An Ag-on-Al substitution in AlN (aluminum nitride) (charge -1, spin 1/2, about C3v symmetry, nucleus: Al with 4 N at 1.86 to 1.91 Å, 1.86 Å from the atom with the most spin, mean of 3 alike) was studied in PBEsol on HSE06 geometries (remark: the isotropic part lacks core polarization), where its ²⁷Al isotropic hyperfine coupling constant equals -11.0 MHz and its b(²⁷Al) = (A∥ − A_iso)/2 equals 0.44 MHz.

Within PBEsol on HSE06 geometries, a Mg-on-Al substitution neighboring a F-on-O substitution in theta-alumina (charge +1, spin 1/2, on the O site with 3 Al at a mean 1.83 Å and the Al site with 6 O at a mean 1.93 Å, about C1 symmetry, nucleus: Al with 4 O at 1.73 to 1.83 Å, 1.83 Å from the atom with the most spin) (remark: HSE06, which gave the structure, may spread the hole too far; the isotropic part lacks core polarization) is found to have a ²⁷Al isotropic hyperfine coupling constant of -13.9 MHz and a b(²⁷Al) = (A∥ − A_iso)/2 of 0.65 MHz.